{"formula": "CaCu2Ge2Mg2", "sg": "#166", "xc": "DFT-r2SCAN", "ε″ (interband, 3 eV)": 23, "ε″ (interband, 5 eV)": 7.0}
{"formula": "Si4Zn4Zr5", "sg": "#87", "xc": "DFT-r2SCAN", "ε″ (interband, 0.5 eV)": 60, "ε″ (interband, 0.75 eV)": 42, "ε″ (interband, 1 eV)": 31, "ε″ (interband, 1.25 eV)": 28, "ε″ (interband, 1.5 eV)": 24, "ε″ (interband, 2 eV)": 19}
{"formula": "InPt4Sc5", "sg": "#123", "xc": "DFT-r2SCAN", "ε″ (interband, 3 eV)": 6.4, "ε″ (interband, 5 eV)": 18}
{"formula": "Ir2PtV", "sg": "#123", "xc": "DFT-r2SCAN", "ε″ (interband, 0.5 eV)": 74, "ε″ (interband, 0.75 eV)": 34, "ε″ (interband, 1 eV)": 43, "ε″ (interband, 1.25 eV)": 40, "ε″ (interband, 1.5 eV)": 36, "ε″ (interband, 2 eV)": 52}
{"formula": "NiPRh", "sg": "#189", "xc": "DFT-r2SCAN", "ε″ (interband, 3 eV)": 16, "ε″ (interband, 5 eV)": 8.9}
{"formula": "La4GeAs2S", "sg": "P2/m", "xc": "r²SCAN+rVV10", "ε″ (interband, 0.5 eV)": 24, "ε″ (interband, 0.75 eV)": 18, "ε″ (interband, 1 eV)": 12, "ε″ (interband, 1.25 eV)": 9.7, "ε″ (interband, 1.5 eV)": 8.9, "ε″ (interband, 2 eV)": 7.8}
{"formula": "Al16La2Pt9", "sg": "#71", "xc": "DFT-r2SCAN", "ε″ (interband, 0.5 eV)": 62, "ε″ (interband, 0.75 eV)": 42, "ε″ (interband, 1 eV)": 33, "ε″ (interband, 1.25 eV)": 23, "ε″ (interband, 1.5 eV)": 19, "ε″ (interband, 2 eV)": 16}
{"formula": "MgRhRuSn", "sg": "#216", "xc": "DFT-r2SCAN", "ε″ (interband, 3 eV)": 10, "ε″ (interband, 5 eV)": 7.1}
{"formula": "Co4Fe", "sg": "#12", "xc": "DFT-r2SCAN", "ε″ (interband, 3 eV)": 18, "ε″ (interband, 5 eV)": 4.7}
{"formula": "Ga4RhRu2Y", "sg": "#166", "xc": "DFT-r2SCAN", "ε″ (interband, 3 eV)": 14, "ε″ (interband, 5 eV)": 7.3}
{"formula": "Au3Ba2PtSn4", "sg": "#115", "xc": "DFT-r2SCAN", "ε″ (interband, 0.5 eV)": 49, "ε″ (interband, 0.75 eV)": 32, "ε″ (interband, 1 eV)": 27, "ε″ (interband, 1.25 eV)": 25, "ε″ (interband, 1.5 eV)": 19, "ε″ (interband, 2 eV)": 15}
{"formula": "MgPd2Y2", "sg": "#127", "xc": "DFT-r2SCAN", "ε″ (interband, 3 eV)": 11, "ε″ (interband, 5 eV)": 4.7}
{"formula": "Au2Pd2Zn", "sg": "#12", "xc": "DFT-r2SCAN", "ε″ (interband, 0.5 eV)": 59, "ε″ (interband, 0.75 eV)": 25, "ε″ (interband, 1 eV)": 18, "ε″ (interband, 1.25 eV)": 17, "ε″ (interband, 1.5 eV)": 16, "ε″ (interband, 2 eV)": 14}
{"formula": "CuHfRhZn", "sg": "#119", "xc": "DFT-r2SCAN", "ε″ (interband, 3 eV)": 19, "ε″ (interband, 5 eV)": 10}
{"formula": "Nb2C", "sg": "Pbcn", "xc": "DFT-r2SCAN", "ε″ (interband, 0.5 eV)": 62, "ε″ (interband, 0.75 eV)": 50, "ε″ (interband, 1 eV)": 42, "ε″ (interband, 1.25 eV)": 34, "ε″ (interband, 1.5 eV)": 29, "ε″ (interband, 2 eV)": 21}
{"formula": "Li2Rh3B2", "sg": "Pbam", "xc": "DFT-r2SCAN", "ε″ (interband, 3 eV)": 9.9, "ε″ (interband, 5 eV)": 8.1}
{"formula": "AlGa6Zn5", "sg": "#12", "xc": "DFT-r2SCAN", "ε″ (interband, 3 eV)": 13, "ε″ (interband, 5 eV)": 1.8}
{"formula": "CuLa2Pt3Sn4", "sg": "#115", "xc": "DFT-r2SCAN", "ε″ (interband, 3 eV)": 9.6, "ε″ (interband, 5 eV)": 8.0}
{"formula": "RhPd2Cu", "sg": "R3m", "xc": "DFT-r2SCAN", "ε″ (interband, 0.5 eV)": 104, "ε″ (interband, 0.75 eV)": 73, "ε″ (interband, 1 eV)": 49, "ε″ (interband, 1.25 eV)": 38, "ε″ (interband, 1.5 eV)": 30, "ε″ (interband, 2 eV)": 22}
{"formula": "YTi2Pt2In3", "sg": "Amm2", "xc": "DFT-r2SCAN", "ε″ (interband, 3 eV)": 17, "ε″ (interband, 5 eV)": 8.6}
{"formula": "Au6Sn3Sr2", "sg": "#189", "xc": "DFT-r2SCAN", "ε″ (interband, 0.5 eV)": 70, "ε″ (interband, 0.75 eV)": 45, "ε″ (interband, 1 eV)": 40, "ε″ (interband, 1.25 eV)": 26, "ε″ (interband, 1.5 eV)": 26, "ε″ (interband, 2 eV)": 17}
{"formula": "AlAs4Ba4", "sg": "#137", "xc": "r²SCAN+rVV10", "ε″ (interband, 0.5 eV)": 12, "ε″ (interband, 0.75 eV)": 3.1, "ε″ (interband, 1 eV)": 3.0, "ε″ (interband, 1.25 eV)": 2.3, "ε″ (interband, 1.5 eV)": 2.7, "ε″ (interband, 2 eV)": 4.3}
{"formula": "Hf4Ru5Sc", "sg": "#123", "xc": "DFT-r2SCAN", "ε″ (interband, 3 eV)": 17, "ε″ (interband, 5 eV)": 14}
{"formula": "Au3Bi4Pd", "sg": "#25", "xc": "DFT-r2SCAN", "ε″ (interband, 3 eV)": 13, "ε″ (interband, 5 eV)": 5.7}